Calculated properties

PBEsol at r2SCAN's lattice predicts that B at the Al position adjacent to a N vacancy in 2H-aluminum nitride (charge -1, C1 symmetry, local vibrational mode: the only one, mostly of atoms other than the defect's B, in a phonon gap) (remark: its lab check passed, but had no case like this) has a harmonic wavenumber of 585 cm-1.
r2SCAN+rVV10 gives the band of the symmetric Mo-Cl stretch of Cl bonded to Mo and Ru (one mode per cell) at the reacting site after the step MoCl3* → MoCl2* + Cl* (earlier: MoCl5 dissociates at its bond to Cl, then the fragment gives Cl to the face) on adsorbate-free Ru(0001) (supercell cross-section 1.0 nm²) (remark: such values missed their lab check in r2SCAN+rVV10; other bonds also changed, which the equation doesn't show; the product may have lower forms) a harmonic wavenumber of 302 cm-1.
RPBE at r2SCAN's lattice predicts that Si at the Hf position adjacent to interstitial O in HfZrO4 (HZO) (Pc) (polar orthorhombic phase, Hf and Zr in alternate (001) planes, charge -2, at a 3-fold site of O, C1 symmetry, local vibrational mode: the 2nd highest of 3 found about its light atoms, mainly a stretch of O-Si) (remark: its lab check passed, but had no case like this; may lie within the host's longitudinal optical band) has a harmonic wavenumber of 805 cm-1.
DFT-PBEsol predicts that the band of the bend of NH bonded to two Si (5 modes per cell) at the reacting site before the step N-H* + HfCl4 → N-HfCl3* + HCl on β-Si3N4(10-10) surface terminated with 4.5 NH2 and 4.5 NH per nm² (supercell cross-section 1.3 nm²) (remark: such values missed their lab check in r2SCAN+rVV10) has a harmonic wavenumber (intensity-weighted mean) of 1134 cm-1.
rev-vdW-DF2 gives the band of the Si-O stretch of OH bonded to Si (one mode per cell) at the reacting site after the step O-Hf(C5H5)(NMe2)(OH)* + H2O → O-Hf(C5H5)(OH)2* + HNMe2 (earlier: HfCp(NMe2)3 binds at O-H and loses NMe2 as HNMe2, then H2O replaces the grafted group's NMe2 with OH, releasing HNMe2) on α-cristobalite SiO2(101) with a single-silanol density of 4.9 nm⁻² (supercell cross-section 1.6 nm²) (remark: such values missed their lab check in r2SCAN+rVV10; the product may have lower forms) a harmonic wavenumber of 916 cm-1.
HSE06 at r2SCAN's lattice gives O on N's site next to interstitial F in wurtzite GaN (P63mc) (charge 0, Cs symmetry, local vibrational mode: the 2nd highest of 5, mostly of atoms other than the defect's O and F) (remark: may lie within the host's longitudinal optical band) a harmonic wavenumber (72-site cell, one k-point) of 752 cm-1.
DFT-PBEsol predicts that the band of the in-plane vibration of H bonded to three Ir (the lower in wavenumber of 2 such; one mode per cell) at the reacting site before the step OMe* + H* → MeOH (earlier: MeOH dissociates at a bond to H) on adsorbate-free Ir(111) (supercell cross-section 1.0 nm²) (remark: such values missed their lab check in r2SCAN+rVV10) has a harmonic wavenumber of 653 cm-1.
PBEsol at r2SCAN's lattice predicts that a vacancy of P next to interstitial H in zinc-blende GaP (F-43m) (charge 0, C2v symmetry, local vibrational mode: the 3rd highest of 3, a bend or wag of H across its bonds to Ga and Ga) (remark: the cell may be too small; may depend on the cell's size and k-points) has a harmonic wavenumber of 650 cm-1.
rev-vdW-DF2 predicts that the band of the bend of OH bonded to Al and Hf (one mode per cell) at the reacting site after the step O-H* + HfCl4 → O-HfCl3* + HCl on amorphous Al2O3 with 7.2 OH per nm² (1.1 nm² cell) (remark: such values missed their lab check in r2SCAN+rVV10; one small patch, and a learned potential made the glass; other bonds also changed, which the equation doesn't show; the product may have lower forms) has a harmonic wavenumber of 842 cm-1.
DFT-PBEsol gives the band of the bend of OH bonded to Ga (mixed with the bend of OH bonded to two Zn; the higher in wavenumber of 2 such; one mode per cell) at the reacting site after the step O-HfCl3* + H2O → O-HfCl2(OH)* + HCl (earlier: HfCl4 binds at O-H and loses Cl as HCl) on amorphous InGaZnO4 surface model (OH coverage = 6.9 nm⁻²) (supercell cross-section 1.2 nm²) (remark: such values missed their lab check in r2SCAN+rVV10; one small patch, and a learned potential made the glass; other bonds also changed, which the equation doesn't show; the product may have lower forms) a harmonic wavenumber of 1009 cm-1.
DFT-r2SCAN predicts that interstitial H next to interstitial O in hexagonal La2O3 (P-3m1) (charge +1, at a 6-fold site of O, C1 symmetry, local vibrational mode: the 3rd highest of 4, mainly a stretch of O-O) (remark: its lab check passed, but had no case like this) has a harmonic wavenumber of 915 cm-1, a harmonic wavenumber (¹⁸O in place of ¹⁶O at the defect's O) of 890 cm-1 and a harmonic wavenumber (¹⁸O in place of ¹⁶O at an O 1.46 Å from the defect's O) of 889 cm-1.
DFT-r2SCAN gives Al at the Si position adjacent to Al at the Si position in sinoite (disilicon dinitride oxide) (charge 0, C1 symmetry, local vibrational mode: the highest of 2, mainly a stretch of N-Al, in a phonon gap) (remark: its lab check passed, but had no case like this; a nearby empty level may soften the modes too much) a harmonic wavenumber of 834 cm-1 and a harmonic wavenumber (¹⁵N in place of ¹⁴N at an N 1.85 Å from the defect's Al) of 816 cm-1.
DFT-PBEsol predicts that the band of the skeletal bend at N bonded to two C, Ge and Hf (mixed with the skeletal bend at Ge bonded to three Ge and N; rock of CH3 bonded to C; the highest in wavenumber of 3 such; one mode per cell) at the reacting site after the step Hf(NEtMe)4 → Hf(NEtMe)3* + NEtMe* on p(2×2) buckled-dimer reconstruction of clean Ge(100) (supercell cross-section 1.3 nm²) (remark: another conformer than in r2SCAN+rVV10; the product may have lower forms) has a harmonic wavenumber of 540 cm-1.
RPBE at r2SCAN's lattice gives Si at the Ge position adjacent to Y at the Ge position in hexagonal germanium dioxide (charge -1, C1 symmetry, local vibrational mode: the 3rd highest of 7, in a phonon gap) (remark: its lab check passed, but had no case like this; the structure may be metastable in r2SCAN) a harmonic wavenumber of 640 cm-1.
DFT-PBEsol predicts that the band of the bend of SiH bonded to two Ge and Si (one mode per cell) at the reacting site after the step SiH2* → SiH* + H* (bridging neighbouring atoms of two dimers in one row (Ge and Ge)) on otherwise clean Si(001)-2×1, with its top layer of Ge (2.4 nm² cell) (remark: the product may have lower forms) has a harmonic wavenumber of 577 cm-1.
rev-vdW-DF2 predicts that the band of the antisymmetric N-C stretch of CH3 bonded to N (mixed with the rock of CH3 bonded to N; 2 modes per cell) at the reacting site after the step Si-H* + Hf(NMe2)4 → Si-Hf(NMe2)3* + HNMe2 on 4H-SiC(0001), with one H on each top Si atom (1.0 nm² cell) (remark: the product may have lower forms) has a harmonic wavenumber (intensity-weighted mean) of 1130 cm-1.
rev-vdW-DF2 predicts that the band of the antisymmetric deformation of CH3 bonded to N (the higher in wavenumber of 2 such; 2 modes per cell) at the reacting site after the step SiMe3(NMe2) → SiMe3* + NMe2* on adsorbate-free Ag(111) (supercell cross-section 1.2 nm²) (remark: such values missed their lab check in r2SCAN+rVV10; the product may have lower forms) has a harmonic wavenumber (intensity-weighted mean) of 1435 cm-1.
DFT-r2SCAN predicts that Cl at the Te position adjacent to H at an interstitial site in zincblende cadmium telluride (F-43m) (charge 0, Cs symmetry, local vibrational mode: the 2nd highest of 4, a bend or wag of H across its bonds to Cd and Cd) has a harmonic wavenumber of 638 cm-1, a harmonic wavenumber (64-site cell, one k-point) of 617 cm-1 and a harmonic wavenumber (D in place of the defect's H) of 457 cm-1.
rev-vdW-DF2 predicts that the band of the bend of CH bonded to two C and Ru (mixed with the C-C stretch of CH bonded to two C and Ru; the highest in wavenumber of 6 such; 2 modes per cell) at the reacting site after the step RuCp2 → Ru(C5H5)* + C5H5* on adsorbate-free Cu(111) (supercell cross-section 0.9 nm²) (remark: such values missed their lab check in r2SCAN+rVV10; the product may have lower forms) has a harmonic wavenumber (intensity-weighted mean) of 1388 cm-1.
RPBE at r2SCAN's lattice gives C on As's site next to interstitial Li in zinc-blende GaAs (F-43m) (charge 0, C3v symmetry, local vibrational mode: the 3rd highest of 4, 2-fold degenerate) a harmonic wavenumber (64-site cell, one k-point) of 410 cm-1.
HSE06 at r2SCAN's lattice predicts that Mo at the In position adjacent to interstitial O in c-indium oxide (charge 0, C1 symmetry, local vibrational mode: the 3rd highest of 6, mostly of atoms other than the defect's O) (remark: its lab check passed, but had no case like this) has a harmonic wavenumber of 685 cm-1.
PBEsol at r2SCAN's lattice gives H at an interstitial site adjacent to interstitial O in orthorhombic HfO2 (hafnium oxide) (Pca21) (charge -3, C1 symmetry, local vibrational mode: the highest of 4) a harmonic wavenumber (96-site cell, one k-point) of 1639 cm-1.
HSE06 at r2SCAN's lattice gives H at an interstitial site in α-tin monoxide (P4/nmm) (charge +1, C1 but nearly Cs symmetry, local vibrational mode: the 3rd highest of 3, a bend or wag of H across its bond to O) (remark: the structure may be metastable in r2SCAN) a harmonic wavenumber of 822 cm-1.
RPBE at r2SCAN's lattice predicts that Sn at the Ge position adjacent to F at an interstitial site in zincblende SiGe (an ordered alloy, charge -1, C3v symmetry, local vibrational mode: the 2nd highest of 3, in a phonon gap) (remark: its lab check passed, but had no case like this; may depend on the cell's size and k-points) has a harmonic wavenumber of 270 cm-1.
DFT-r2SCAN gives N at the O position adjacent to Y at the Zr position in monoclinic zirconia (P21/c) (charge +4, at a 3-fold site of O, C1 symmetry, local vibrational mode: the 3rd highest of 3) (remark: its lab check passed, but had no case like this; the structure may be metastable in r2SCAN) a harmonic wavenumber of 902 cm-1 and a harmonic wavenumber (¹⁵N in place of ¹⁴N at the defect's N) of 897 cm-1.
HSE06 at r2SCAN's lattice gives Al at the Ti position adjacent to H at an interstitial site in antiferrodistortive strontium titanate (charge 0, C1 but nearly Cs symmetry, local vibrational mode: the highest of 3, mainly a stretch of O-H) (remark: the perfect host has unstable modes in r2SCAN) a harmonic wavenumber of 3679 cm-1.
PBEsol at r2SCAN's lattice gives Hf at the Al position adjacent to H at an interstitial site in rhombohedral lanthanum aluminate (charge 0, C1 symmetry, local vibrational mode: the 3rd highest of 3 found about its light atoms) a harmonic wavenumber of 1139 cm-1.
RPBE at r2SCAN's lattice predicts that N on P's site next to S on P's site in zinc-blende InP (F-43m) (charge +1, Cs symmetry, local vibrational mode: the 3rd highest of 3) has a harmonic wavenumber (64-site cell, one k-point) of 408 cm-1.
DFT-r2SCAN predicts that N at the Se position adjacent to O at the Se position in 2H-tungsten diselenide (2H polytype, at the measured lattice, charge -1, C3v symmetry, local vibrational mode: the 5th highest of 5, mostly of atoms other than the defect's N and O, degenerate, in a phonon gap) (remark: its lab check passed, but had no case like this) has a harmonic wavenumber of 153 cm-1.
r2SCAN+rVV10 gives a gain peak (mostly the C-H stretch of CH bonded to three C; the lower in wavenumber of 2 such) in the infrared difference spectrum (after less before, reacting groups only, field normal to the surface, 20 cm-1 line width) of the step C-H* + Hf(NMe2)4 → C-Hf(NMe2)3* + HNMe2 on diamond(111), with one H on each top C atom (0.9 nm² cell) (remark: the product may have lower forms) a harmonic wavenumber of 2848 cm-1.
DFT-PBEsol gives the band of the up-and-down vibration of H bonded to three Mo (mixed with the in-plane vibration of H bonded to three Mo; one mode per cell) at the reacting site after the step Et* → CH2=CH2* + H* (earlier: Et is adsorbed alone) on bare Mo(110) (1.1 nm² cell) (remark: such values missed their lab check in r2SCAN+rVV10; the product may have lower forms) a harmonic wavenumber of 1166 cm-1.